[DFT (r2SCAN)] amorphous InGaZnO4, Zn atom (bonded to 4 O at 1.95 to 2.03 Å), defect-free, quenched sample 1 (remark: such values missed their lab check; a learned potential made the glass): quadrupole coupling C_Q of ⁶⁷Zn = 24.0 MHz, field-gradient asymmetry η = 0.48